Computed values

| Compound | Space group | System | Functional | Remark | Result |
|---|---|---|---|---|---|
| rhombohedral ZnGeH6 | R-3, no. 148 | - | HSE06 hybrid DFT | - | DOS near EF (about ±0.4 eV) 0.077 states/eV per atom |
| orthorhombic MoP2 (molybdenum diphosphide) | Cmc21, no. 36 | point defect In_Mo, 12.5% In | DFT (PBEsol) | - | DOS near EF (about ±0.4 eV) 0.272 states/eV per atom |
| tetragonal Pt12Rh2Ir | I4/m, no. 87 | - | vdW-DF2 | - | DOS near EF (about ±0.4 eV) 1.778 states/eV per atom; E_mix (ref. RhPt4 and IrPt4, both I4/m) -1.347 meV atom⁻¹ |
| BaSrAu4 | P6/mmm | - | rMS-RPBEl | - | DOS near EF (about ±0.4 eV) 0.351 states/eV per atom |
| orthorhombic GaPd2La5 | Fmmm, no. 69 | - | r2SCAN meta-GGA | - | DOS near EF (about ±0.4 eV) 1.036 states/eV per atom |
| monoclinic In5ZnPd6 | C2/m, no. 12 | point defect Co_Pd (next to 7 In, 6 Pd and 1 Zn), 1 in 12 | HISS | - | DOS near EF (about ±0.4 eV) 0.237 states/eV per atom; spin polarization near the Fermi level -0.96 %; maximum local spin moment 1.956 μ_B |
| tetragonal Pd3W | I4/mmm, no. 139 | - | DFT (PBEsol) | - | DOS near EF (about ±0.4 eV) 0.641 states/eV per atom |
| WRh3 | P63/mmc | Re substituting for W, 16.7% Re | DFT (PBEsol) | - | DOS near EF (about ±0.4 eV) 0.755 states/eV per atom |
| tetragonal AlTa2 | I41/amd, no. 141 | point defect V_Ta (q = 0) (next to 4 Al and 8 Ta), 24-atom cell | r2SCAN meta-GGA | - | DOS near EF (about ±0.4 eV) 0.542 states/eV per atom |
| hexagonal MnMg15 | P-6m2, no. 187 | point defect Au_Mg (site 2 of 5), 1 in 30 | HSE06 hybrid DFT | - | DOS near EF (about ±0.4 eV) 0.345 states/eV per atom; spin polarization near the Fermi level -4.99 %; maximum local spin moment 4.640 μ_B |
| hexagonal Ga2CoTi6 | P-62m, no. 189 | - | r2SCAN meta-GGA | - | DOS near EF (about ±0.4 eV) 1.101 states/eV per atom |
| Fe3Al | Fm-3m | Ga substituting for Fe (next to 8 Fe), 16.7% Ga | r2SCAN meta-GGA | doubtful: the cells may differ in a second way, such as a distortion that only some of them made, so their differences needn't come from the stated change | DOS near EF (about ±0.4 eV) 0.600 states/eV per atom; spin polarization near the Fermi level -44.37 %; total spin magnetic moment of the cell 12.25 μ_B; maximum local spin moment 2.815 μ_B |
| Ta3MoS6Se2 | Imm2 | Nb substituting for Ta (next to 4 S and 2 Se), 1 in 6 | r2SCAN meta-GGA | - | DOS near EF (about ±0.4 eV) 0.506 states/eV per atom |
| trigonal Pb2Ti6O | P-3m1, no. 164 | - | DFT-LDA | - | DOS near EF (about ±0.4 eV) 1.065 states/eV per atom |
| MgY2Sc | P4mm | neutral Mg interstitial, 32-atom cell | OFR2 | - | DOS near EF (about ±0.4 eV) 1.325 states/eV per atom |
| tetragonal In3HfSc2 | P4/mmm, no. 123 | point defect V_In (q = 0) (next to 4 In and 8 Sc), 24-atom cell | r2SCAN meta-GGA | - | DOS near EF (about ±0.4 eV) 0.795 states/eV per atom |
| tetragonal ZnMnLa2N | P4/mmm, no. 123 | point defect V_N (q = 0), 30-atom cell | DFT (PBEsol) | - | DOS near EF (about ±0.4 eV) 0.757 states/eV per atom; total spin magnetic moment of the cell 0.001 μ_B; maximum local spin moment 2.776 μ_B |
| tetragonal Hf2Sb | I4/mmm, no. 139 | point defect Bi_Sb, 1 in 16 | r2SCAN+SOC | - | DOS near EF (about ±0.4 eV) 0.663 states/eV per atom |
| tetragonal Al4RhSrSi2 | P4/mmm, no. 123 | point defect Ag_Rh, 25% Ag | MS-PBEl | - | DOS near EF (about ±0.4 eV) 0.244 states/eV per atom |
| Cu3Au-type Ir3Ti | - | point defect Mo_Ir, 1 in 24 | r2SCAN meta-GGA | - | DOS near EF (about ±0.4 eV) 0.710 states/eV per atom |
| Pt2GeSi2 | P-1 | neutral Si vacancy (5-fold site), 30-atom cell | r2SCAN meta-GGA | - | DOS near EF (about ±0.4 eV) 0.313 states/eV per atom |
| triclinic GeSi3C3Sn | P1, no. 1 | point defect V_C (q = 0) (site 1 of 6), 32-atom cell | r2SCAN+SOC | - | DOS near EF (about ±0.4 eV) 0.144 states/eV per atom |
| Nb2Pt9Au | P4/mmm | neutral Pt vacancy (site 1 of 4), 24-atom cell | DFT (PBEsol) | - | DOS near EF (about ±0.4 eV) 0.537 states/eV per atom |
| orthorhombic IrCaSr2 | Pnma, no. 62 | point defect V_Ca (q = 0), 32-atom cell | DFT (PBEsol) | - | DOS near EF (about ±0.4 eV) 0.508 states/eV per atom |
| Ba2RuZnN | P4/mmm | - | r2SCAN meta-GGA | - | DOS near EF (about ±0.4 eV) 0.517 states/eV per atom |
| Ir7Cu | Fm-3m | neutral Cu vacancy, 32-atom cell | HISS | - | DOS near EF (about ±0.4 eV) 0.706 states/eV per atom |
| trigonal Sn3In3Au4 | P3m1, no. 156 | - | r2SCAN+SOC | - | DOS near EF (about ±0.4 eV) 0.347 states/eV per atom |
| tetragonal GaPtV | I4mm, no. 107 | point defect v_Pt (q = 0), 27-atom cell | BEEF-vdW | - | DOS near EF (about ±0.4 eV) 0.755 states/eV per atom |
| hexagonal InZr4MgC2 | P-6m2, no. 187 | point defect Si_In, 1 in 4 | DFT (PBEsol) | - | DOS near EF (about ±0.4 eV) 0.549 states/eV per atom |
| 1T-chromium disulfide | - | - | SCAN+rVV10 | - | DOS near EF (about ±0.4 eV) 0.851 states/eV per atom |
| tetragonal Ta3B2 | P4/mbm, no. 127 | point defect Sb_Ta (12-fold site), 1 in 18 | HSE06 hybrid DFT | - | DOS near EF (about ±0.4 eV) 0.229 states/eV per atom |
| monoclinic AgSr2 | C2/m, no. 12 | point defect K_Sr (3-fold site), 1 in 24 | DFT (PBEsol) | - | DOS near EF (about ±0.4 eV) 0.793 states/eV per atom |